- Ac2 Hf1 N2 S2 (I4/mmm, No. 139), +3% uniaxial strain along [001]: DD-r2SCANH theoretical smallest direct gap 2.163 eV